First-principles data

| Compound | Space group | Case | Theory | Remark | Result | measured |
|---|---|---|---|---|---|---|
| Sn₃Si₃C₂Ge₄ | Pmm2 | under biaxial strain of +1% in the (100) plane | r2SCAN meta-GGA | - | average volume per atom 20 Å3/atom | - |
| CoFe | C2/m | - | r2SCAN meta-GGA | doubtful: it includes the strain energy of another functional's geometry | E_f -0.2 eV per atom | - |
| MnFe3 | C2/m | - | PET-OMat-S (machine-learned potential) | - | average volume per atom 11 Å3/atom | - |
| WNbSe₃Te | P3m1 | under biaxial strain of +2.25% in the (0001) plane | PBE+D3(BJ) | - | average volume per atom 22 Å3/atom | - |
| rock-salt TiN | Fm-3m | - | PW91 | - | DOS within ~0.2 eV of EF 0.425 states/eV per atom; Fermi velocity averaged over the Fermi surface 7.007 10⁵ m/s | - |
| GaZnAg₂Li₄ | R3m | - | MACE-MPA-0 (machine-learned potential) | - | elastic stiffness coefficient c44 17.39 GPa; Poisson's ratio (Voigt–Reuss–Hill average) 0.295; polycrystalline longitudinal sound velocity 3.768 km s⁻¹; S-wave velocity of the polycrystalline material 2.033 km s⁻¹; ΘD (elastic) 269.8 K | - |
| SnPbLa₂O₆ | R-3 | - | PBE+U | - | harmonic mean of the directional hole effective masses 1.886 m0; Hill-averaged shear modulus GH 40.13 GPa; Young's modulus E in the Hill approximation 104.0 GPa; elastic stiffness coefficient c11 181.3 GPa; elastic stiffness coefficient c12 90.21 GPa | - |
| Zn₂CaSb₂ | P-3m1 | - | DFT (PBE) | - | min. optical phonon freq. at Γ (imag. as negative) 57.32 cm^-1 | - |
| Sn₃Si | P3m1 | under biaxial strain of -3% in the (0001) plane | DFT (PBE) | - | (0001) out-of-plane strain 1.913 % | - |
| CuAu-ordered Ga₂PAs | - | - | rSCAN | doubtful: it includes the strain energy of another functional's geometry | E_f -0.5 eV per atom | - |
| AlRhTi | P3m1 | - | MACE-MPA-0 (machine-learned potential) | - | min. optical phonon freq. at Γ (imag. as negative) 72.05 cm^-1 | - |
| CdTe | P6₃/mmc | - | PET-OMat-S (machine-learned potential) | - | E_f -0.3 eV per atom | CdTe (F-43m): formation enthalpy = -23.5 kcal/mol (298 K) |
| SnMg₂GeO₆ | Cm | -1.5% (100) biaxial strain, out-of-plane dimension fixed | rigid-ion Morse (force field) | - | strain energy per atom 5.101 meV per atom; mean biaxial stress (tension positive) -4.757 GPa | - |
| PdPtMn₂ | Pmmm | uniaxial [100] strain of +3.6% | DFT (PBE) | - | calculated VBM–CBM gap 0.0 eV | - |
| Sn₂GeSiO₈ | I-4 | - | DFT-LDA | doubtful | harmonic mean of the directional hole effective masses 6.258 m0 | - |
| LaSO | Cmce | +0.75% uniaxial strain along [100] | DFT (PBEsol) | - | largest La–ligand distance in the first coordination shell 2.402 angstrom; mean ε_trans -0.189 % | - |